Simulation summary

[mBEEF] Fe4Nb5Si4 in I4/m, neutral niobium on the silicon site, 26-atom cell, μi = μi(pure element) (remark: doubtful: it includes the strain energy of another functional's geometry): formation energy = 4.0 eV
[GGA-PBEsol] PdNb2Si2 in P4/mbm: volume = 15 Å³ per atom
[HSE06] V2Co2O7(010) surface in C2/m, 8.5 Å slab: calculated band gap = 3.4 eV
[HSE06] Al6Cu3Ni2Co in Cmmm, iron replacing nickel, 1/4 substitution (remark: doubtful): substitution energy = 1.2 eV
[HSE06] Al4NiRh2Ir(10-10) surface in R-3m, 3.6 Å slab: work function = 4.5 eV
[HSE06] Pb3CdSnTe5 in Cm, (010) surface, 9.0 Å film: calculated band gap = 1.4 eV
[GGA-PBEsol] Ag4YLa5(110) surface in P4/mmm, 5.3 Å slab (remark: doubtful): density of states within about 0.2 eV of the Fermi level = 1.547 states/eV per atom
[GGA-PBEsol] CdZn3S2Te2 in P3m1, (11-20) surface, 8.3 Å film: electron affinity = 3.8 eV
[r²SCAN] Cd3HgZn2Se6 in Cm, neutral Se vacancy (next to 1 Cd, 1 Hg and 2 Zn), 36-atom cell: calculated widest gap near the Fermi level = 1.390 eV, calculated gap between filled and empty levels = 1.390 eV
[GGA-PBEsol] Cu4Pt5Mo(101) surface in P4/mmm, 10.9 Å slab: surface energy = 2.3 J/m²
[PET-OMat-S (machine-learned potential)] V5Pt4Ni in P4/mmm: elastic constant C44 = 143.8 GPa, Poisson's ratio (Hill average) = 0.273, longitudinal speed of sound in a polycrystal = 5.420 km/s, transverse speed of sound in a polycrystal = 3.027 km/s, elastic Debye temperature = 417.7 K
[LDA] VO, (11-20) film, about 9 Å thick: work function = 3.6 eV
[r2SCAN+rVV10] CoRh2Ir8(001) surface in C2/m, 5.8 Å slab: net magnetic moment = 0.7 μB per atom
[CAM-B3LYP] Cs2Li3Br5 in C2/m, S substituting for Br (4-fold site), 1 in 15: calculated gap between filled and empty levels = 5.535 eV, net spin moment of the cell = 1 μB, largest spin moment on one atom = 0.488 μB
[r²SCAN] Y4InSe3 in I4/mmm: formation energy = -1.7 eV per atom
[GGA-PBEsol] LaTi2Ga4 in I4/mmm, (100) surface, 13.7 Å film: work function = 4.4 eV